{"formula": "HfSiO₄-covered Si(001)", "case": "Si atom (bonded to 3 O at 1.62 to 1.65 Å and 1 Si at 2.39 Å; 1.2 Å from the defect's centre; 6.1 Å into the amorphous HfSiO4 from the interface) at an O vacancy (charge 0; 5.7 Å into the amorphous HfSiO4 from the interface) in a stack", "xc": "HSE06", "remark": "one small model of the interface", "IAO partial charge on Si in the ground state [e]": 1.32}
{"formula": "nitrided Si(001)/SiO₂ stack", "case": "Si atom (bonded to 2 N at 1.71 to 1.72 Å and 2 Si at 2.32 to 2.37 Å; bonded to the added N; 1.3 Å into the Si from the interface) at a regular Si-Si bond with added N (charge -1; 1.0 Å into the Si from the interface) in a stack", "xc": "HSE06", "remark": "one small model of the interface", "IAO partial charge on Si in the ground state [e]": 0.86}
{"formula": "Si₃N₄-covered Si(111)", "case": "Si atom (bonded to 4 N at 1.71 to 1.76 Å; 3.2 Å from the defect's centre; 4.7 Å into the amorphous Si3N4 from the interface) at an N vacancy (charge +1; 3.6 Å into the amorphous Si3N4 from the interface) in a stack", "xc": "HSE06", "remark": "one small model of the interface; atoms move off their sites", "IAO partial charge on Si in the ground state [e]": 1.48}
{"formula": "SiO₂ on the polar planes of SiC (4H polytype, model 3)", "case": "Si atom (bonded to 4 C at 1.87 to 1.90 Å; 5.8 Å from the defect's centre; 6.4 Å into the 4H-SiC from the interface at the C face (000-1) of 4H-SiC) at interstitial H (charge +1; 4.5 Å into the 4H-SiC from the interface at the Si face (0001) of 4H-SiC) in a stack", "xc": "HSE06", "remark": "one small model of the interface", "IAO partial charge on Si in the ground state [e]": 1.07}